{"compound": "Ra₂BiI", "space_group": "R3̄m, no. 166", "method": "r2SCAN+rVV10", "principal EFG component V_zz at the Ra site [×10²¹ V/m²]": 10.3, "η of the EFG at Ra": 0.00, "principal EFG component V_zz at the Bi site [×10²¹ V/m²]": 10.4, "η of the EFG at Bi": 0.00, "absolute value of the nuclear quadrupole coupling constant of bismuth [MHz]": 106, "highest pure quadrupole resonance frequency of bismuth [MHz]": 17.7}
{"compound": "Y3PdTe2", "space_group": "C2/m", "method": "r2SCAN+rVV10", "principal EFG component V_zz at the Pd site [×10²¹ V/m²]": -4.07, "η of the EFG at Pd": 0.45, "absolute value of the nuclear quadrupole coupling constant of palladium [MHz]": 65.0, "highest pure quadrupole resonance frequency of palladium [MHz]": 18.8}
{"compound": "Ca₆Ag₂Al", "space_group": "Fmmm, no. 69", "method": "r2SCAN meta-GGA", "principal EFG component V_zz at the Ag site [×10²¹ V/m²]": -0.11, "η of the EFG at Ag": 0.79, "principal EFG component V_zz at the Al site [×10²¹ V/m²]": -0.25, "η of the EFG at Al": 0.05, "absolute value of the nuclear quadrupole coupling constant of aluminum [MHz]": 0.879, "highest pure quadrupole resonance frequency of aluminum [MHz]": 0.264}
{"compound": "Cs₂PuI₆", "space_group": "Fm3̄m, no. 225", "method": "r2SCAN+U", "principal EFG component V_zz at the Cs site [×10²¹ V/m²]": 0.54, "η of the EFG at Cs": 0.01, "absolute value of the nuclear quadrupole coupling constant of cesium [MHz]": 0.044, "highest pure quadrupole resonance frequency of cesium [MHz]": 0.010, "principal EFG component V_zz at the I site [×10²¹ V/m²]": 15.9, "η of the EFG at I": 0.10}
{"compound": "NdAgSn", "space_group": "P6₃mc, no. 186", "method": "r2SCAN meta-GGA", "principal EFG component V_zz at the Ag site [×10²¹ V/m²]": 3.87, "η of the EFG at Ag": 0.00, "principal EFG component V_zz at the Sn site [×10²¹ V/m²]": 5.90, "η of the EFG at Sn": 0.00}
{"compound": "Zr₆RuAl₂", "space_group": "P6̄2m, no. 189", "method": "r2SCAN meta-GGA", "principal EFG component V_zz at the Ru site [×10²¹ V/m²]": 14.4, "η of the EFG at Ru": 0.00, "absolute value of the nuclear quadrupole coupling constant of ruthenium [MHz]": 160, "highest pure quadrupole resonance frequency of ruthenium [MHz]": 48.1, "principal EFG component V_zz at the Al site [×10²¹ V/m²]": 3.28, "η of the EFG at Al": 0.00}
{"compound": "Bi₂MnSe₄", "space_group": "Fd3̄m, no. 227", "method": "r2SCAN+rVV10", "principal EFG component V_zz at the Bi site [×10²¹ V/m²]": -4.18, "η of the EFG at Bi": 0.00, "absolute value of the nuclear quadrupole coupling constant of bismuth [MHz]": 42.6, "highest pure quadrupole resonance frequency of bismuth [MHz]": 7.10, "principal EFG component V_zz at the Mn site [×10²¹ V/m²]": 0.00, "principal EFG component V_zz at the Se site [×10²¹ V/m²]": 5.58}
{"compound": "KTb(SeO4)2", "space_group": "P-3", "method": "r2SCAN meta-GGA", "principal EFG component V_zz at the K site [×10²¹ V/m²]": 0.097, "η of the EFG at K": 0.00, "absolute value of the nuclear quadrupole coupling constant of potassium [MHz]": 0.141, "highest pure quadrupole resonance frequency of potassium [MHz]": 0.070, "principal EFG component V_zz at the Se site [×10²¹ V/m²]": -7.22, "η of the EFG at Se": 0.00}
{"compound": "YAuGe", "space_group": "P6̄2m, no. 189", "method": "r2SCAN meta-GGA", "principal EFG component V_zz at the Y site [×10²¹ V/m²]": 1.05, "η of the EFG at Y": 0.65}
{"compound": "Hf3Zr3AlSb2", "space_group": "P-62m", "method": "r2SCAN meta-GGA", "principal EFG component V_zz at the Hf site [×10²¹ V/m²]": -5.55, "η of the EFG at Hf": 0.36, "absolute value of the nuclear quadrupole coupling constant of hafnium [MHz]": 452, "highest pure quadrupole resonance frequency of hafnium [MHz]": 95.6, "principal EFG component V_zz at the Zr site [×10²¹ V/m²]": -8.15, "η of the EFG at Zr": 0.41}
{"compound": "kesterite Ag₂ZnSnTe₄", "method": "r2SCAN+rVV10", "principal EFG component V_zz at the Te site [×10²¹ V/m²]": 40.5, "η of the EFG at Te": 0.35}
{"compound": "Dy₄MgRh", "space_group": "F4̄3m, no. 216", "method": "r2SCAN meta-GGA", "principal EFG component V_zz at the Mg site [×10²¹ V/m²]": -0.07, "η of the EFG at Mg": 0.00, "absolute value of the nuclear quadrupole coupling constant of magnesium [MHz]": 0.340, "highest pure quadrupole resonance frequency of magnesium [MHz]": 0.102, "principal EFG component V_zz at the Rh site [×10²¹ V/m²]": 11.4, "η of the EFG at Rh": 0.00}
{"compound": "Fr₂LuAgF₆", "space_group": "Fm3̄m, no. 225", "method": "r2SCAN meta-GGA", "principal EFG component V_zz at the Fr site [×10²¹ V/m²]": 0.00, "principal EFG component V_zz at the Ag site [×10²¹ V/m²]": 0.00, "principal EFG component V_zz at the Lu site [×10²¹ V/m²]": 0.00, "principal EFG component V_zz at the F site [×10²¹ V/m²]": 3.59, "η of the EFG at F": 0.00}
{"compound": "Cu₂SnP", "space_group": "Pmmn, no. 59", "method": "r2SCAN meta-GGA", "principal EFG component V_zz at the Cu site [×10²¹ V/m²]": 2.20, "η of the EFG at Cu": 0.96, "absolute value of the nuclear quadrupole coupling constant of copper [MHz]": 11.7, "highest pure quadrupole resonance frequency of copper [MHz]": 6.71, "principal EFG component V_zz at the Sn site [×10²¹ V/m²]": 6.42, "η of the EFG at Sn": 0.67}
{"compound": "Cs₄Ru₂OCl₁₀", "space_group": "Pbca, no. 61", "method": "r2SCAN+rVV10", "principal EFG component V_zz at the Ru site [×10²¹ V/m²]": 10.0, "η of the EFG at Ru": 0.14, "absolute value of the nuclear quadrupole coupling constant of ruthenium [MHz]": 112, "highest pure quadrupole resonance frequency of ruthenium [MHz]": 33.4, "principal EFG component V_zz at the O site [×10²¹ V/m²]": -0.82, "η of the EFG at O": 0.22}
{"compound": "Ca₂MgIr₃Si₄", "space_group": "P4̄m2, no. 115", "method": "r2SCAN meta-GGA", "principal EFG component V_zz at the Ca site [×10²¹ V/m²]": 1.57, "η of the EFG at Ca": 0.33, "absolute value of the nuclear quadrupole coupling constant of calcium [MHz]": 1.55, "highest pure quadrupole resonance frequency of calcium [MHz]": 0.328, "principal EFG component V_zz at the Mg site [×10²¹ V/m²]": 1.11, "η of the EFG at Mg": 0.00}